DFT results

With HISS, we obtain for Ir incorporated on the Hf sublattice in monoclinic hafnium oxide (net spin 1 μB at charge -4 and 0 μB at charge -5, in a metastable form at charge -5) (remark: one charge is never the lowest (negative U); an unsure charge correction; such values missed their lab check) a reorganisation energy λ for q = -4, starting at the q = -5 equilibrium geometry of 1.40 eV, a HR factor, q = -4, starting at the q = -5 geometry of 55, an energy of the effective phonon mode at charge -4, 1D configuration coordinate for the -4/-5 transition of 22 meV, a reorganisation energy λ for q = -5, starting at the q = -4 equilibrium geometry of 1.32 eV, a HR factor, q = -5, starting at the q = -4 geometry of 51 and an energy of the effective phonon mode at charge -5, 1D configuration coordinate for the -4/-5 transition of 22 meV.

Calculations on Cr on Si's site in beta-Si3N4 [P63/m] (net spin 3 μB at charge -1 and 4 μB at charge -2) with HSE06 (remark: such values missed their lab check) yield a reorganisation energy λ for q = -1, starting at the q = -2 equilibrium geometry of 0.78 eV, a HR factor, q = -1, starting at the q = -2 geometry of 11, an energy of the effective phonon mode at charge -1, 1D configuration coordinate for the -1/-2 transition of 58 meV, a reorganisation energy λ for q = -2, starting at the q = -1 equilibrium geometry of 0.75 eV, a HR factor, q = -2, starting at the q = -1 geometry of 11 and an energy of the effective phonon mode at charge -2, 1D configuration coordinate for the -1/-2 transition of 55 meV.

With r2SCAN, we obtain for Au in an interstitial position in quartz (silica) [No. 154] (net spin 0 μB at charge +1 and 1 μB at charge 0) (remark: one charge is never the lowest (negative U); such values missed their lab check) a reorganisation energy λ for q = +1, starting at the q = 0 equilibrium geometry of 1.74 eV, a HR factor, q = +1, starting at the q = 0 geometry of 80, an energy of the effective phonon mode at charge +1, 1D configuration coordinate for the +1/0 transition of 18 meV, a reorganisation energy λ for q = 0, starting at the q = +1 equilibrium geometry of 1.86 eV, a HR factor, q = 0, starting at the q = +1 geometry of 100 and an energy of the effective phonon mode at charge 0, 1D configuration coordinate for the +1/0 transition of 15 meV.